Computed values

Calculations on gadolinium-doped wurtzite Al0.75Sc0.25N (2.08% of cation sites) (zero stress, one Al35Sc12GdN48 SQS supercell, coherent switching path through the planar layered-hexagonal structure) with DFT (LDA) (remark: the same calculation in r2SCAN+rVV10 missed its lab check; real films switch at far lower fields) yield a theoretical intrinsic coercivity from the steepest slope of the polarization-reversal path, forward of 13.6 MV/cm and an Ec (intrinsic, max. path slope, backward) of 12.9 MV/cm. With DFT (r2SCAN), we obtain for polar orthorhombic (Pca21) ZrO2 with Y on 6.25% of the cation sites and Ta on 6.25% of the cation sites ((001) film at -2% biaxial strain, one quasi-random Zr28Y2Ta2O64 cell, uniform polarization reversal with the polar and spacer layers swapping roles) (remark: the same calculation in r2SCAN+rVV10 missed its lab check; real films switch at far lower fields) a theoretical intrinsic coercivity from the steepest slope of the polarization-reversal path, forward of 9.7 MV/cm and an Ec (intrinsic, max. path slope, backward) of 10.3 MV/cm. With DFT-PBEsol, we obtain for Hf0.5Zr0.5O2 in the polar orthorhombic Pca2_1 structure with Y replacing 6.25% and Ce replacing 3.12% of the cations, charge-balanced by vacancies on 1.56% of the O sites (fully relaxed at zero stress, one Zr15Hf14Y2CeO63 special quasirandom structure, uniform switching path that exchanges the polar and spacer layers) (remark: the same calculation in r2SCAN+rVV10 missed its lab check; real films switch at far lower fields) a theoretical intrinsic coercivity from the steepest slope of the polarization-reversal path, forward of 10.2 MV/cm and an Ec (intrinsic, max. path slope, backward) of 6.8 MV/cm. With DFT (LDA), we obtain for Y,Mo-codoped polar orthorhombic ZrO2 (Pca2₁) with 12.5% Y and 6.25% Mo on the cation sites (fully relaxed, one Zr26Y4Mo2O64 SQS, uniform shift-across (SA) switching path through Pbcm, O passing through the cation planes) (remark: the same calculation in r2SCAN+rVV10 missed its lab check; real films switch at far lower fields) a theoretical intrinsic coercivity from the steepest slope of the polarization-reversal path, forward of 16.1 MV/cm and an Ec (intrinsic, max. path slope, backward) of 16.6 MV/cm. With DFT (r2SCAN), we obtain for vacancy-compensated Mg-doped Pca2₁ Hf0.5Zr0.5O2, Mg on 3.12% of cation sites and vacancies on 1.56% of O sites ((111)-oriented film at +2% epitaxial strain, biaxial, one Zr16Hf15MgO63 special quasirandom structure, uniform switching in which polar layers become spacers and vice versa) (remark: the same calculation in r2SCAN+rVV10 missed its lab check; another path to the same state is lower; real films switch at far lower fields) a theoretical intrinsic coercivity from the steepest slope of the polarization-reversal path, forward of 10.5 MV/cm and an Ec (intrinsic, max. path slope, backward) of 8.7 MV/cm. Calculations on wurtzite Al0.75Sc0.25N with La on 16.7% of the cation sites ((0001) film at -2% biaxial strain, one quasi-random Al28Sc12La8N48 cell, uniform polarization reversal through the layered hexagonal structure) with DFT-PBEsol (remark: the same calculation in r2SCAN+rVV10 missed its lab check; real films switch at far lower fields) yield a theoretical intrinsic coercivity from the steepest slope of the polarization-reversal path, forward of 32.6 MV/cm and an Ec (intrinsic, max. path slope, backward) of 37.4 MV/cm. Calculations on Hf0.5Zr0.5O2 in the polar orthorhombic Pca2_1 structure with Al replacing 6.25% and Sc replacing 6.25% of the cations, charge-balanced by vacancies on 3.12% of the O sites (zero pressure, single Hf14Zr14Al2Sc2O62 SQS realization, uniform (no nucleation or domain walls) switching through the tetragonal phase) with DFT (r2SCAN) (remark: the same calculation in r2SCAN+rVV10 missed its lab check; a more distorted form of the stress-free polar phase is lower; probably an upper bound; real films switch at far lower fields) yield a theoretical intrinsic coercivity from the steepest slope of the polarization-reversal path, forward of 14.2 MV/cm and an Ec (intrinsic, max. path slope, backward) of 9.2 MV/cm. Calculations on polar orthorhombic (Pca21) ZrO2 with Ga on 6.25% of the cation sites and F on 3.12% of the anion sites (stress-free, one quasi-random Zr30Ga2O62F2 cell, uniform polarization reversal with oxygen crossing the cation planes, through Pbcm) with DFT-PBEsol (remark: the same calculation in r2SCAN+rVV10 missed its lab check; real films switch at far lower fields) yield a theoretical intrinsic coercivity from the steepest slope of the polarization-reversal path, forward of 11.7 MV/cm and an Ec (intrinsic, max. path slope, backward) of 11.7 MV/cm. Calculations on polar orthorhombic Hf0.5Zr0.5O2 (space group 29) with a cation-site Ce fraction of 6.25% ((111) epitaxial film, biaxial strain of 0%, alloy modelled by one Hf15Zr15Ce2O64 SQS, spatially uniform switching via a tetragonal structure) with r2SCAN+rVV10 (remark: this method missed its lab check; real films switch at far lower fields) yield a theoretical intrinsic coercivity from the steepest slope of the polarization-reversal path, forward of 12.2 MV/cm and an Ec (intrinsic, max. path slope, backward) of 12.3 MV/cm. With r2SCAN+rVV10, we obtain for vacancy-compensated Cd-doped Pca2₁ ZrO2, Cd on 6.25% of cation sites and vacancies on 3.12% of O sites (fully relaxed at zero stress, one Zr30Cd2O62 special quasirandom structure, uniform switching path that exchanges the polar and spacer layers) (remark: this method missed its lab check; real films switch at far lower fields) a theoretical intrinsic coercivity from the steepest slope of the polarization-reversal path, forward of 7.8 MV/cm and an Ec (intrinsic, max. path slope, backward) of 3.6 MV/cm. Calculations on magnesium-doped wurtzite ZnO (16.7% of cation sites) (film orientation (0001), biaxial strain -3%, one Zn40Mg8O48 SQS, switching path: uniform, via layered hexagonal) with r2SCAN+rVV10 (remark: this method missed its lab check; real films switch at far lower fields) yield a theoretical intrinsic coercivity from the steepest slope of the polarization-reversal path, forward of 51.5 MV/cm and an Ec (intrinsic, max. path slope, backward) of 49.0 MV/cm. With DFT-PBEsol, we obtain for O-deficient orthorhombic Pca2_1 Hf0.25Zr0.75O2 with uncompensated vacancies on 3.12% of the O sites (zero pressure, single Zr24Hf8O62 SQS realization, uniform (no nucleation or domain walls) switching through the tetragonal phase) (remark: the same calculation in r2SCAN+rVV10 missed its lab check; real films switch at far lower fields) a theoretical intrinsic coercivity from the steepest slope of the polarization-reversal path, forward of 12.9 MV/cm and an Ec (intrinsic, max. path slope, backward) of 13.1 MV/cm. With DFT (r2SCAN), we obtain for polar orthorhombic (Pca21) ZrO2 with Nd on 6.25% of the cation sites and compensating vacancies on 1.56% of the O sites (stress-free, one quasi-random Zr30Nd2O63 cell, uniform polarization reversal through the tetragonal structure) (remark: the same calculation in r2SCAN+rVV10 missed its lab check; real films switch at far lower fields) a theoretical intrinsic coercivity from the steepest slope of the polarization-reversal path, forward of 7.5 MV/cm and an Ec (intrinsic, max. path slope, backward) of 3.7 MV/cm. With DFT (r2SCAN), we obtain for lanthanum-doped wurtzite Al0.75Sc0.25N (12.5% of cation sites) (zero stress, one Al30Sc12La6N48 SQS supercell, coherent switching path through the planar layered-hexagonal structure) (remark: the same calculation in r2SCAN+rVV10 missed its lab check; real films switch at far lower fields) a theoretical intrinsic coercivity from the steepest slope of the polarization-reversal path, forward of 23.3 MV/cm and an Ec (intrinsic, max. path slope, backward) of 26.7 MV/cm. Calculations on polar orthorhombic (Pca21) ZrO2 with Sc on 6.25% of the cation sites and compensating vacancies on 1.56% of the O sites ((111) film at -3% biaxial strain, one quasi-random Zr30Sc2O63 cell, uniform polarization reversal with the polar and spacer layers swapping roles) with DFT (LDA) (remark: the same calculation in r2SCAN+rVV10 missed its lab check; real films switch at far lower fields) yield a theoretical intrinsic coercivity from the steepest slope of the polarization-reversal path, forward of 14.1 MV/cm and an Ec (intrinsic, max. path slope, backward) of 11.1 MV/cm. With DFT (LDA), we obtain for polar orthorhombic Hf0.5Zr0.5O2 (space group 29) with a cation-site Te fraction of 12.5% (zero pressure, single Hf14Zr14Te4O64 SQS realization, uniform (no nucleation or domain walls) switching through the tetragonal phase) (remark: the same calculation in r2SCAN+rVV10 missed its lab check; the tetragonal structure is distorted; real films switch at far lower fields) a theoretical intrinsic coercivity from the steepest slope of the polarization-reversal path, forward of 25.4 MV/cm and an Ec (intrinsic, max. path slope, backward) of 32.1 MV/cm. With DFT-PBEsol, we obtain for wurtzite GaN alloyed with Mg and Ti at 4.17% and 4.17% of the cation sites, respectively (zero stress, one Ga44Mg2Ti2N48 SQS supercell, coherent switching path through the planar layered-hexagonal structure) (remark: the same calculation in r2SCAN+rVV10 missed its lab check; real films switch at far lower fields) a theoretical intrinsic coercivity from the steepest slope of the polarization-reversal path, forward of 36.3 MV/cm and an Ec (intrinsic, max. path slope, backward) of 35.4 MV/cm. Calculations on polar orthorhombic (Pca21) ZrO2 with Y on 6.25% of the cation sites and F on 3.12% of the anion sites (stress-free, one quasi-random Zr30Y2O62F2 cell, uniform polarization reversal through the tetragonal structure) with DFT (LDA) (remark: the same calculation in r2SCAN+rVV10 missed its lab check; real films switch at far lower fields) yield a theoretical intrinsic coercivity from the steepest slope of the polarization-reversal path, forward of 9.6 MV/cm and an Ec (intrinsic, max. path slope, backward) of 9.0 MV/cm. Calculations on polar orthorhombic (Pca21) HfO2 with In on 3.12% of the cation sites and Nb on 3.12% of the cation sites (stress-free, one quasi-random Hf30InNbO64 cell, uniform polarization reversal with oxygen crossing the cation planes, through Pbcm) with r2SCAN+rVV10 (remark: this method missed its lab check; real films switch at far lower fields) yield a theoretical intrinsic coercivity from the steepest slope of the polarization-reversal path, forward of 17.6 MV/cm and an Ec (intrinsic, max. path slope, backward) of 17.8 MV/cm. Calculations on wurtzite Al0.67Sc0.33N co-doped with Be on 2.08% of cation sites and O on 2.08% of anion sites (zero stress, one Al31Sc16BeN47O SQS supercell, coherent switching path through the planar layered-hexagonal structure) with DFT-PBEsol (remark: the same calculation in r2SCAN+rVV10 missed its lab check; real films switch at far lower fields) yield a theoretical intrinsic coercivity from the steepest slope of the polarization-reversal path, forward of 8.7 MV/cm and an Ec (intrinsic, max. path slope, backward) of 9.5 MV/cm. With r2SCAN+rVV10, we obtain for wurtzite AlN with Ca on 16.7% of the cation sites and Si on 16.7% of the cation sites (stress-free, one quasi-random Al32Ca8Si8N48 cell, uniform polarization reversal through the layered hexagonal structure) (remark: this method missed its lab check; real films switch at far lower fields) a theoretical intrinsic coercivity from the steepest slope of the polarization-reversal path, forward of 38.0 MV/cm and an Ec (intrinsic, max. path slope, backward) of 38.7 MV/cm. With DFT (LDA), we obtain for boron-doped wurtzite GaN (8.33% of cation sites) (film orientation (0001), biaxial strain -2%, one Ga44B4N48 SQS, switching path: uniform, via layered hexagonal) (remark: the same calculation in r2SCAN+rVV10 missed its lab check; real films switch at far lower fields) a theoretical intrinsic coercivity from the steepest slope of the polarization-reversal path, forward of 52.8 MV/cm and an Ec (intrinsic, max. path slope, backward) of 52.9 MV/cm. Calculations on polar orthorhombic Hf0.5Zr0.5O2 (space group 29) with a cation-site Ti fraction of 6.25% ((001) film, +1% biaxial strain, Hf15Zr15Ti2O64 SQS cell, homogeneous polarization switching via Pbcm with O crossing the cation planes) with DFT (LDA) (remark: the same calculation in r2SCAN+rVV10 missed its lab check; real films switch at far lower fields) yield a theoretical intrinsic coercivity from the steepest slope of the polarization-reversal path, forward of 15.1 MV/cm and an Ec (intrinsic, max. path slope, backward) of 15.3 MV/cm. Calculations on scandium-doped wurtzite AlN (41.7% of cation sites) (film orientation (0001), biaxial strain +3%, one Al28Sc20N48 SQS, switching path: uniform, via layered hexagonal) with r2SCAN+rVV10 (remark: this method missed its lab check; real films switch at far lower fields) yield a theoretical intrinsic coercivity from the steepest slope of the polarization-reversal path, forward of 5.0 MV/cm and an Ec (intrinsic, max. path slope, backward) of 5.2 MV/cm.